* Al4InAs3Sb2 in Cm, #8: r2SCAN0 (remark: doubtful: it includes the strain energy of another functional's geometry) enthalpy of mixing ΔH_mix from the Cm end members In5As3Sb2 and Al5As3Sb2 7.421 meV per atom
* Al3In2As3Sb2 in Cm: r2SCAN0 (remark: doubtful: it includes the strain energy of another functional's geometry) enthalpy of mixing ΔH_mix from the Cm end members In5As3Sb2 and Al5As3Sb2 10.94 meV per atom